First-principles data

crystal & symmetry & system & theory & remark & result \\
\hline
CsRbSe & F$\bar{4}$3m, No. 216 & - & MS2 & - & atomic volume 47 Å³ per atom \\
In3Al2P3As2 & R3m & at 3 GPa & PBE0 & - & calculated E$_{gap}$ 2.3 eV \\
ScTiSnN & P$\bar{3}$m1, No. 164 & - & r2SCAN meta-GGA & - & phonon-limited basal-plane resistivity at 300 K 17.85 μΩ cm; ρ$_{c}$ (phonon-limited, 300 K) 71.82 μΩ cm; dimensionless electron–phonon coupling λ$_{el}$-ph 0.331; average distance an electron travels between collisions at 300 K 7.170 nm \\
CaYAu$_{2}$Li$_{2}$ & Cm, No. 8 & - & r2SCAN meta-GGA & - & atomic volume 21 Å³ per atom \\
MgZn$_{4}$Te$_{5}$ & I$\bar{4}$, No. 82 & - & DFT (PBEsol) & - & mean electronic dielectric constant ε$_{∞}$ 8.225; isotropically averaged refractive index n(λ → ∞) 2.868 \\
AgAlCl$_{3}$Br & P1, No. 1 & - & mTASK & doubtful & directional harmonic mean hole mass ⟨1/m$_{h}$*⟩⁻¹ 3.577 m_e \\
ZrRu$_{2}$Si & Fm$\bar{3}$m, No. 225 & at 1.5 GPa & GLLB-SC & - & calculated E$_{gap}$ 0.2 eV \\
Tl$_{3}$TeBr & C2/m, No. 12 & -3% biaxial strain in the (100) plane & r2SCAN meta-GGA & without LO-TO splitting & highest-frequency Γ mode without LO–TO splitting 106 cm^-1 \\